Simulation summary

Crystal	Case	Functional	Remark	Result
fluorinated hexagonal (wurtzite) ZnO(10-10) with a surface F density of 11.9 nm⁻²	surface O atom (bonded to Zn, and to Mo of the adsorbate; 0.9 Å above the adsorbate-free surface's top heavy atom) beside intact adsorbed MoF6, coverage 0.75 per nm²	r2SCAN+rVV10	the surface is metastable, as it has a lower form; partly dissociated, with a bond stretched by over 18%; at best metastable, as a reacted form is lower; a bond of the surface opens	O-Zn bond distance 2.12 angstrom; O–Mo bond length to the adsorbate 1.70 angstrom
dissociation of adsorbed Si2H6 into 2 adsorbed SiH3 on Mo(321) at a Cl precoverage of 7.2 nm⁻²	1.11 nm² cell	rev-vdW-DF2	not checked against measurements; the layer rearranges into a higher form than its reference, and a lower one may exist; an adsorbed state may be short-lived; it may split as it lands	energy change of the surface reaction, each species adsorbed on its own -2.73 eV
β-silicon nitride	Ag substitutional on Si, charge 0, spin 3/2, about Cs symmetry, nucleus: N with 2 Si at 1.67 to 1.68 Å and 1 Ag at 2.01 Å, 3.35 Å from the atom with the most spin, mean of 2 alike	r2SCAN on HSE06 geometries	in a test radical the isotropic part was over 25% off the all-electron value	isotropic ¹⁴N hfcc 8.73 MHz; ¹⁴N anisotropic hyperfine constant b (A∥ = a + 2b) 3.24 MHz
bare Ir(111) surface	C atom (bonded to H and 2 C, and to Ir of the surface; one of 5 alike) of intact adsorbed aniline, coverage 0.98 per nm²	r2SCAN ΔSCF on r2SCAN+rVV10 geometries	not checked against measurements	core-level C 1s binding-energy shift (relative to C bonded to H and 2 C in gaseous aniline, a mean over 5 such atoms, after adding the adsorbate-free surface's work function) 0.04 eV; initial-state part of the C 1s shift (relative to C bonded to H and 2 C in gaseous aniline, a mean over 5 such atoms, after adding the adsorbate-free surface's work function) 2.74 eV; final-state (screening) part of the C 1s shift (relative to C bonded to H and 2 C in gaseous aniline, a mean over 5 such atoms, after adding the adsorbate-free surface's work function) -2.70 eV
the reaction Cu(iPr-amd)* → Cu* + iPr-amd* on Al-terminated θ-CuAl2(001) precovered with 5.5 C2H5 per nm²	1.83 nm² cell, iPr-amd: N,N'-diisopropylacetamidinate	harmonic transition-state theory on r2SCAN+rVV10//rev-vdW-DF2	the same calculation in rev-vdW-DF2 missed its lab check on clean surfaces' barriers; the surface itself rearranges; the layer rearranges into a higher form than its reference, and a lower one may exist; an adsorbed state may be short-lived; may be too fast, as any rise to the separated fragments isn't counted	200 °C forward rate constant, log10(k/s⁻¹) -0.1; 300 °C forward rate constant, log10(k/s⁻¹) 2.2; 400 °C forward rate constant, log10(k/s⁻¹) 3.8
amorphous 1:4:1 indium-gallium-zinc oxide	Ga atom (bonded to 4 O at 1.83 to 1.87 Å) (the highest in coupling of 3 such), defect-free, quenched sample 6	LAK on r2SCAN geometries	such values missed their lab check; a learned potential made the glass; the sign means little, as η is near 1	quadrupole interaction constant C_Q of the ⁷¹Ga nucleus 8.9 MHz
Ga on Al's site near the interface of amorphous Al2O3 on amorphous InGaZnO4	1.3 Å into the amorphous Al2O3 from interface 2, at a site bonded to 4 O	HISS	one site in one model; shallow levels aren't counted	only stable charge state within the gap of amorphous InGaZnO4 0.00 e
rhombohedral barium titanate	Ag in an interstitial position	r2SCAN meta-GGA	-	Ag–O nearest-neighbour bond length for charge +3 1.98 angstrom; Ag–O nearest-neighbour bond length for charge +2 2.09 angstrom; Ag–O nearest-neighbour bond length for charge +1 2.10 angstrom